Computed values

RPBE//r²SCAN+rVV10 predicts that the reaction Zr* + 4 F* + 2 THF(g) → Zr vacancy + ZrF4(THF)2(g) at a top Zr atom (originally bonded to 6 F) on β-ZrF4 (100) surface (cell area 1.54 nm²) (remark: not checked against measurements) has an overall reaction energy, normalised to the number of atoms removed of -0.11 eV.
rev-vdW-DF2//r²SCAN+rVV10 gives the reaction Ga* + 3 F* + 3 HI(g) → Ga vacancy + GaI3(g) + 3 HF(g) at a top Ga atom (originally bonded to 5 F) on fivefold site on the (01-12) surface of GaF3 (cell area 2.01 nm²) (remark: r2SCAN+rVV10 missed its lab check on which materials etch) an overall reaction energy, normalised to the number of atoms removed of 2.03 eV.
r²SCAN+rVV10 gives the reaction Zn* + 2 F* + 2 CO(g) → Zn vacancy + ZnF2(CO)2(g) at a top Zn atom (originally bonded to 4 F and 1 O) on fluorinated wurtzite ZnO (10-10) surface with an F coverage of 11.9 nm⁻² (cell area 1.34 nm²) (remark: not checked against measurements; the surface is metastable, as it has a lower form) an overall reaction energy, normalised to the number of atoms removed of 2.18 eV.
ωB97M-V//r²SCAN+rVV10 gives the etch reaction LaF3(s) + H2(g) → LaHF2(g) + HF(g) of bulk LaF3 crystal [P-3c1] (remark: only r2SCAN+rVV10 has a lab check's verdict) an overall reaction energy, normalised to the number of atoms removed of 7.13 eV.
RPBE//r²SCAN+rVV10 gives the reaction Hf* + 4 F* + HCOOH(g) → HfF3(HCOO)(g) + HF(g) at the added Hf atom (originally bonded to 6 F) on HfF4(100) surface with one added formula unit of HfF4 (cell area 1.52 nm²) (remark: r2SCAN+rVV10 missed its lab check on which materials etch) an overall reaction energy, normalised to the number of atoms removed of 0.28 eV.
HSE06-D3(BJ)//r²SCAN+rVV10 gives the reaction Hf* + 4 F* + 4 HNMe2(g) → Hf vacancy + Hf(NMe2)4(g) + 4 HF(g) at a top Hf atom (originally bonded to 6 F) on (100) HfF4 surface (cell area 1.52 nm²) (remark: r2SCAN+rVV10 missed its lab check on which materials etch) an overall reaction energy, normalised to the number of atoms removed of 7.73 eV.
rev-vdW-DF2//r²SCAN+rVV10 gives the reaction Mg* + 2 F* + HI(g) → Mg vacancy + MgFI(g) + HF(g) at a top Mg atom (originally bonded to 5 F) on MgF2(110) (1.58 nm² cell) (remark: r2SCAN+rVV10 missed its lab check on which materials etch) an overall reaction energy, normalised to the number of atoms removed of 5.24 eV.
RPBE//r²SCAN+rVV10 predicts that the etch reaction MgO(s) + 2 Htfac(g) → Mg(tfac)2(g) + H2O(g) (tfac = trifluoroacetylacetonate) of bulk MgO crystal [Fm-3m] (remark: only r2SCAN+rVV10 has a lab check's verdict) has an overall reaction energy, normalised to the number of atoms removed of -0.36 eV.
HSE06-D3(BJ)//r²SCAN+rVV10 gives the etch reaction YF3(s) + 2 HCl(g) → YFCl2(g) + 2 HF(g) of bulk YF3 crystal [Pnma] (remark: only r2SCAN+rVV10 has a lab check's verdict) an overall reaction energy, normalised to the number of atoms removed of 4.43 eV.
rev-vdW-DF2//r²SCAN+rVV10 predicts that the reaction Mg* + 2 Cl* + 2 CF3COOH(g) → Mg vacancy + Mg(CF3COO)2(g) + 2 HCl(g) at a top Mg atom (originally bonded to 5 Cl) on (10-14) MgCl2 surface (cell area 1.56 nm²) (remark: r2SCAN+rVV10 missed its lab check on which materials etch) has an overall reaction energy, normalised to the number of atoms removed of 2.56 eV.
rev-vdW-DF2//r²SCAN+rVV10 predicts that the etch reaction Ru(s) + 3 CO(g) → Ru(CO)3(g) of bulk Ru [P63/mmc] (remark: only r2SCAN+rVV10 has a lab check's verdict) has an overall reaction energy, normalised to the number of atoms removed of -0.02 eV.
HSE06-D3(BJ)//r²SCAN+rVV10 predicts that the etch reaction NiCl2(s) + 2 CO(g) → NiCl2(CO)2(g) of bulk NiCl2 crystal [R-3m] (remark: only r2SCAN+rVV10 has a lab check's verdict) has an overall reaction energy, normalised to the number of atoms removed of 1.12 eV.
HSE06-D3(BJ)//r²SCAN+rVV10 predicts that the reaction Sn* + 4 F* + 2 HCl(g) → Sn vacancy + SnF2Cl2(g) + 2 HF(g) at a top Sn atom (originally bonded to 6 F) on (001) SnF4 surface (cell area 1.65 nm²) (remark: r2SCAN+rVV10 missed its lab check on which materials etch) has an overall reaction energy, normalised to the number of atoms removed of 3.08 eV.
HSE06-D3(BJ)//r²SCAN+rVV10 predicts that the etch reaction InF3(s) + 2 PMe3(g) → InF3(PMe3)2(g) of bulk InF3 crystal [R-3c] (remark: only r2SCAN+rVV10 has a lab check's verdict) has an overall reaction energy, normalised to the number of atoms removed of 0.56 eV.
RPBE//r²SCAN+rVV10 predicts that the reaction Al* + 3 F* + 3 Hacac(g) → Al vacancy + Al(acac)3(g) + 3 HF(g) at a top Al atom (originally bonded to 3 O and 3 F) on fluorinated alpha-Al2O3(0001), 15.3 F/nm² (cell area 1.37 nm²) (remark: r2SCAN+rVV10 missed its lab check on which materials etch) has an overall reaction energy, normalised to the number of atoms removed of 2.24 eV.
rev-vdW-DF2//r²SCAN+rVV10 gives the reaction Zr* + 4 F* + C2H6(g) → Zr vacancy + ZrF3(C2H5)(g) + HF(g) at a top Zr atom (originally bonded to already come out onto the surface, 6.4 Å from its site, and has 6 F) on fluorinated m-ZrO2(-111) with 18.0 F/nm² (rebuilt surface structure, A_cell = 1.33 nm²) (remark: r2SCAN+rVV10 missed its lab check on which materials etch; the surface has many rebuilt forms, and lower ones may exist; the surface is metastable, as it has a lower form) an overall reaction energy, normalised to the number of atoms removed of 4.39 eV.
HSE06-D3(BJ)//r²SCAN+rVV10 predicts that the reaction In* + 3 CH3SH(g) → In vacancy holding 3 H + In(SCH3)3(g) at a top In atom (originally bonded to 5 O) on bare bixbyite In2O3(111) (1.78 nm² cell) (remark: r2SCAN+rVV10 missed its lab check on which materials etch) has an overall reaction energy, normalised to the number of atoms removed of -0.66 eV.
RPBE//r²SCAN+rVV10 gives the reaction Al* + 3 F* + CO(g) → Al vacancy + AlF3(CO)(g) at a top Al atom (originally bonded to 5 F) on alpha-AlF3(11-20) (cell area 1.39 nm²) (remark: not checked against measurements) an overall reaction energy, normalised to the number of atoms removed of 1.73 eV.
r²SCAN+rVV10 predicts that the etch reaction Rh(s) + 3 HCOOH(g) → Rh(HCOO)3(g) + 1.5 H2(g) of bulk Rh [Fm-3m] has an overall reaction energy, normalised to the number of atoms removed of 2.11 eV.
HSE06-D3(BJ)//r²SCAN+rVV10 gives the etch reaction CoCl2(s) + 2 CH4(g) → Co(CH3)2(g) + 2 HCl(g) of bulk CoCl2 [R-3m] (remark: only r2SCAN+rVV10 has a lab check's verdict) an overall reaction energy, normalised to the number of atoms removed of 6.35 eV.
RPBE//r²SCAN+rVV10 predicts that the reaction Hf* + 4 F* + 3 HCOOH(g) → Hf vacancy + HfF(HCOO)3(g) + 3 HF(g) at a top Hf atom (originally bonded to 5 F and 1 O) on am-HfO2 with 6.7 F per nm² of surface (cell area 1.19 nm²) (remark: r2SCAN+rVV10 missed its lab check on which materials etch; one patch of a glass that a learned potential made; the surface is metastable, as it has a lower form) has an overall reaction energy, normalised to the number of atoms removed of 2.70 eV.
rev-vdW-DF2//r²SCAN+rVV10 predicts that the etch reaction ScF3(s) + 3 CH3OH(g) → Sc(OCH3)3(g) + 3 HF(g) of bulk ScF3 crystal [Pm-3m] (remark: only r2SCAN+rVV10 has a lab check's verdict) has an overall reaction energy, normalised to the number of atoms removed of 4.81 eV.
rev-vdW-DF2//r²SCAN+rVV10 predicts that the reaction Cu* + 2 Cl* + PMe3(g) → Cu vacancy + CuCl2(PMe3)(g) at a top Cu atom (originally bonded to 4 Cl) on CuCl2(001) (1.67 nm² cell) (remark: not checked against measurements; a lower magnetic state may exist; its electronic state is in doubt) has an overall reaction energy, normalised to the number of atoms removed of 1.11 eV.
HSE06-D3(BJ)//r²SCAN+rVV10 gives the reaction Cr* + 3 Hacac(g) → Cr vacancy holding 3 H + Cr(acac)3(g) at a top Cr atom (originally bonded to 5 O) on bare Cr2O3(01-12) surface (cell area 1.32 nm²) (remark: r2SCAN+rVV10 missed its lab check on which materials etch) an overall reaction energy, normalised to the number of atoms removed of -2.01 eV.
ωB97M-V//r²SCAN+rVV10 gives the etch reaction 1/2 Y2O3(s) + 3 HCl(g) + 2 CO(g) → YCl3(CO)2(g) + 1.5 H2O(g) of bulk Y2O3 crystal [Ia-3] (remark: only r2SCAN+rVV10 has a lab check's verdict) an overall reaction energy, normalised to the number of atoms removed of 0.20 eV.
rev-vdW-DF2//r²SCAN+rVV10 predicts that the etch reaction LaCl3(s) + HI(g) → LaCl2I(g) + HCl(g) of bulk LaCl3 crystal [P63/m] (remark: only r2SCAN+rVV10 has a lab check's verdict) has an overall reaction energy, normalised to the number of atoms removed of 3.24 eV.
RPBE//r²SCAN+rVV10 gives the etch reaction ZnF2(s) + HI(g) → ZnFI(g) + HF(g) of bulk ZnF2 crystal [P42/mnm] (remark: only r2SCAN+rVV10 has a lab check's verdict) an overall reaction energy, normalised to the number of atoms removed of 0.38 eV.
rev-vdW-DF2//r²SCAN+rVV10 predicts that the reaction Zr* + 4 F* + 2 CH3OH(g) → Zr vacancy + ZrF2(OCH3)2(g) + 2 HF(g) at a top Zr atom (originally bonded to already come out onto the surface, 6.4 Å from its site, and has 6 F) on fluorinated monoclinic ZrO2(-111), with 18.0 F per nm² (in a rebuilt form of the surface, 1.33 nm² cell) (remark: r2SCAN+rVV10 missed its lab check on which materials etch; the surface has many rebuilt forms, and lower ones may exist; the surface is metastable, as it has a lower form) has an overall reaction energy, normalised to the number of atoms removed of 2.78 eV.
HSE06-D3(BJ)//r²SCAN+rVV10 predicts that the reaction Li* + F* + CH4(g) → Li vacancy + Li(CH3)(g) + HF(g) at a top Li atom (originally bonded to 5 F) on (100) LiF surface (cell area 1.18 nm²) (remark: r2SCAN+rVV10 missed its lab check on which materials etch) has an overall reaction energy, normalised to the number of atoms removed of 6.79 eV.
r²SCAN+rVV10 gives the reaction Sn* + 4 F* + HCOOH(g) → Sn vacancy + SnF3(HCOO)(g) + HF(g) at a top Sn atom (originally bonded to 5 O and 1 F) on fluorinated rutile SnO2(110), with 9.3 F per nm² (1.29 nm² cell) (remark: this method missed its lab check on which materials etch; sensitive to the slab's thickness) an overall reaction energy, normalised to the number of atoms removed of 5.72 eV.